Computed values

Q³ α-cristobalite SiO2(101) surface (4.9 SiOH nm⁻²), band of the O-H stretch of weakly hydrogen-bonded OH bonded to Si (the lower in wavenumber of 2 such; one mode per cell) at the reacting site after the step La-O-H* + HfCl4 → La-O-HfCl3* + HCl (earlier: LaCp3 binds at O-H and loses Cp as CpH, then H2O replaces the grafted group's Cp with OH, releasing CpH (twice)), A_cell = 1.6 nm²
functional: r²SCAN+rVV10
remark: such values missed their lab check in r2SCAN+rVV10; the product may have lower forms; rough for a hydrogen-bonded group
anharmonic frequency (Morse estimate): 3489 1/cm